crystal; space group; theory; formation energy [eV/atom]
Ru3Al2Ge; Cmmm; r2SCAN; -0.6